Simulation summary

SrGaSiH (P3m1) by DFT (r2SCAN) (remark: without LO-TO splitting) => highest Γ-point phonon frequency 1173 cm-1
Cd6Se5Te (P-3m1) by PET-OMAD-S (machine-learned potential) (remark: without LO-TO splitting) => highest Γ-point phonon frequency 157 cm-1
H8As2ClF (F-43m) by PET-MAD-S 1.6+D3(BJ) (machine-learned potential) (remark: without LO-TO splitting) => highest Γ-point phonon frequency 2233 cm-1
Zr3Au3Zn3Al2Ga (P-1) by PET-OMat-S (machine-learned potential) (remark: without LO-TO splitting) => highest Γ-point phonon frequency 299 cm-1
hcp Lu, -1.5% uniaxial strain along [11-20] by SevenNet-l3i5 (machine-learned potential) (remark: without LO-TO splitting) => highest Γ-point phonon frequency 93 cm-1
Lu2ScAlO6 (C2/m) by DFT (PBEsol) (remark: without LO-TO splitting) => highest Γ-point phonon frequency 722 cm-1
ZrVTi2Si4 (Pmmm) by PET-OMat-S (machine-learned potential) (remark: without LO-TO splitting) => highest Γ-point phonon frequency 379 cm-1
ScZr3Co8 (R3m) by MACE-MPA-0 (machine-learned potential) (remark: without LO-TO splitting) => highest Γ-point phonon frequency 282 cm-1
MoIr5Si4 (P4/mmm) by DFT (r2SCAN) (remark: without LO-TO splitting) => highest Γ-point phonon frequency 453 cm-1
Ti5WCo4 (P4/mmm) by DFT (PBEsol) (remark: without LO-TO splitting) => highest Γ-point phonon frequency 340 cm-1
PtO2F (C2221) by DFT (PBEsol) (remark: without LO-TO splitting) => highest Γ-point phonon frequency 969 cm-1
CdHgSeTe (Pmm2) by Stillinger-Weber (force field) (remark: without LO-TO splitting) => highest Γ-point phonon frequency 232 cm-1
TiFeIr6 (P-6m2) by SevenNet-0 (machine-learned potential) (remark: not the ground state; without LO-TO splitting) => highest Γ-point phonon frequency 240 cm-1
NbNiSi (P4/nmm) by SevenNet-0 (machine-learned potential) (remark: without LO-TO splitting) => highest Γ-point phonon frequency 379 cm-1
BaMnAl6 (P4/mmm) by MACE-MPA-0 (machine-learned potential) (remark: without LO-TO splitting) => highest Γ-point phonon frequency 329 cm-1
CH3N3O2Se (P-1), at 4 GPa by rVV10 (remark: without LO-TO splitting) => highest Γ-point phonon frequency 3128 cm-1
NbMnFeGa (P-43m) by DFT (PBEsol) (remark: without LO-TO splitting) => highest Γ-point phonon frequency 283 cm-1
TiRuNi2Si5 (P3m1) by PET-OMat-S (machine-learned potential) (remark: without LO-TO splitting) => highest Γ-point phonon frequency 350 cm-1
Rb2SnSe2O8 (R-3m) by SevenNet-l3i5 (machine-learned potential) (remark: without LO-TO splitting) => highest Γ-point phonon frequency 864 cm-1
Sc2SbTe (R-3m) by MACE-MPA-0 (machine-learned potential) (remark: without LO-TO splitting) => highest Γ-point phonon frequency 184 cm-1
Cd3Zn3S2Se4 (P3m1) by Stillinger-Weber (force field) (remark: without LO-TO splitting) => highest Γ-point phonon frequency 419 cm-1
C5H4N2O2 (P21/m), at 2 GPa by r2SCAN+D3(BJ) (remark: without LO-TO splitting) => highest Γ-point phonon frequency 3296 cm-1
FeAu2Ag6 (C2/m) by MACE-MPA-0 (machine-learned potential) (remark: without LO-TO splitting) => highest Γ-point phonon frequency 145 cm-1
C7H3IN4 (P21), at 3 GPa by PET-OMAD-S+D3(BJ) (machine-learned potential) (remark: without LO-TO splitting) => highest Γ-point phonon frequency 3143 cm-1
Au2Cu3NiGa2 (Amm2) by DFT (PBEsol) (remark: without LO-TO splitting) => highest Γ-point phonon frequency 226 cm-1
Pb3Te4 (C2/m) by MACE-MPA-0 (machine-learned potential) (remark: without LO-TO splitting) => highest Γ-point phonon frequency 149 cm-1
Mn7LiCu4 (Pmm2) by SevenNet-0 (machine-learned potential) (remark: without LO-TO splitting) => highest Γ-point phonon frequency 503 cm-1
HSbTe2 (C2/m) by rev-vdW-DF2 (remark: without LO-TO splitting) => highest Γ-point phonon frequency 1897 cm-1
PtPdSi (F-43m) by PET-OMAD-S (machine-learned potential) (remark: without LO-TO splitting) => highest Γ-point phonon frequency 326 cm-1
Cs2MgPb (Cmcm) by MACE-MPA-0 (machine-learned potential) (remark: without LO-TO splitting) => highest Γ-point phonon frequency 246 cm-1
B4NP2As (Pmm2) by GFN1-xTB (tight binding) (remark: without LO-TO splitting) => highest Γ-point phonon frequency 876 cm-1
HfTaAl (P63/mmc) by vdW-DF (remark: without LO-TO splitting) => highest Γ-point phonon frequency 327 cm-1